With r2SCAN, we obtain for TlLi₂AsBr₆ in R3̄ (remark: without LO-TO splitting) a highest-frequency Γ mode without LO–TO splitting of 275 cm^-1.
With PBEsol, we obtain for the scandium gallium carbide Sc<sub>3</sub>GaC in P6<sub>3</sub>/mmc (in the unit cell of Sc<sub>3</sub>GaO) a calculated bandgap of 0.00 eV.
With LDA, we obtain for IrGa2 in Fm-3m a c<sub>44</sub> of 35.60 GPa, a ν<sub>VRH</sub> of 0.418, a polycrystalline longitudinal sound velocity of 4.234 km s⁻¹, a polycrystalline shear wave velocity of 1.590 km s⁻¹ and an elastic Debye temperature θ<sub>D</sub> of 211.5 K.
Calculations on intermetallic Ti<sub>2</sub>CuPtGa<sub>2</sub> in P-6m2 with r2SCAN yield a volume per atom of 14.8 Å³ per atom.
Calculations on intermetallic CaMg<sub>2</sub>Ag<sub>2</sub> in I4/mmm (+2% (100) biaxial strain, out-of-plane dimension fixed) with HSE06 yield a lowest optical-branch frequency at the BZ center (negative for an imaginary mode) of 74.29 cm^-1.
With HSE06, we obtain for the zirconium vanadium nitride Zr<sub>2</sub>VN<sub>3</sub> in Immm a ΔE<sub>f</sub> of -1.70 eV per atom.
Calculations on the tin titanium telluride Sn<sub>2</sub>TiTe<sub>6</sub> in C2/m with PET-MAD-S 1.6 (machine-learned potential) (remark: doubtful: it includes the strain energy of another functional's geometry) yield a ΔE<sub>f</sub> of -0.34 eV per atom.
Calculations on intermetallic HgHf<sub>2</sub>Ti in P4/mmm (in the unit cell of MgHf<sub>2</sub>Ti) with mBEEF (remark: doubtful) yield a DOS near E<sub>F</sub> (about ±0.2 eV) of 0.744 states/eV per atom.
With HSE06, we obtain for intermetallic MoPt<sub>4</sub> in I4/m a volume per atom of 15.0 Å³ per atom.
With PBEsol, we obtain for the niobium vanadium nitride NbVN<sub>2</sub> in P3m1 an intrinsic resistivity at 300 K of 76.3 μΩ cm.
Calculations on intermetallic V<sub>2</sub>WMo in Fm-3m (at a pressure of 3 GPa) with SevenNet-0 (machine-learned potential) (remark: without LO-TO splitting) yield a highest-frequency Γ mode without LO–TO splitting of 169 cm^-1.
Calculations on Ba2AuSb in Fm-3m with PET-OMat-S (machine-learned potential) yield a volume per atom of 36.2 Å³ per atom.
With rev-vdW-DF2, we obtain for Ta2WAl in Fm-3m a ΔE<sub>f</sub> of 0.00 eV per atom.
With r2SCAN, we obtain for monoclinic RbK₂NaBr₄ in P2/m (biaxial ε_∥ = +3%, (001) plane) a low-frequency dielectric constant of 8.0.
With LMBJ, we obtain for TaSr<sub>2</sub>NO<sub>3</sub> in Cmcm (remark: doubtful) a m<sub>h</sub>* (harmonic average over directions) of 0.655 m0.
With LC-ωPBE, we obtain for the cesium rubidium palladium hydride CsRbPdH<sub>4</sub> in Pmmm an elastic Debye temperature θ<sub>D</sub> of 178.8 K.
Calculations on intermetallic ScHf<sub>2</sub>Cu<sub>3</sub> in P4/mmm with PBEsol yield a ρ<sub>0λ</sub> within the basal plane of 7.838 10⁻¹⁶ Ω m², a ρ<sub>0</sub> × λ (∥ c) of 11.97 10⁻¹⁶ Ω m² and a ν<sub>VRH</sub> of 0.374.
Calculations on smithsonite (ZnCO3) in R-3c (at 1.5 GPa) with MVS yield a calculated bandgap of 4.75 eV.
With HSE06+D3(BJ), we obtain for MoReS3Te in P3m1 a ΔE<sub>f</sub> of -0.60 eV per atom.
With PBEsol, we obtain for TaAg2 in Cmcm an intrinsic resistivity at 300 K of 35.2 μΩ cm.
With BLYP, we obtain for Cs<sub>3</sub>PS<sub>3</sub> in R3m (-1.5% [1-100] uniaxial strain) (remark: doubtful: it relaxed to a cell whose proportions differ from the given one's by over 8%) a calculated bandgap of 2.42 eV.
Calculations on the gallium aluminum antimonide Ga<sub>2</sub>Al<sub>5</sub>Sb<sub>7</sub> in R3m with PBEsol yield a ΔE<sub>f</sub> of -0.12 eV per atom.
With BEEF-vdW, we obtain for TiMg2 in P6/mmm a DOS near E<sub>F</sub> (about ±0.2 eV) of 1.357 states/eV per atom, a mean magnitude of the group velocity on the Fermi surface of 2.167 10⁵ m/s, a shear modulus (VRH average) of 30.09 GPa, a VRH Young's modulus of 76.78 GPa, a c<sub>11</sub> of 115.3 GPa and a c<sub>12</sub> of 35.28 GPa.
With PBEsol, we obtain for Zn<sub>5</sub>S<sub>3</sub>SeTe in R3m (biaxial ε<sub>∥</sub> = +1.5%, (10-10) plane) a lowest optical-branch frequency at the BZ center (negative for an imaginary mode) of 35.32 cm^-1.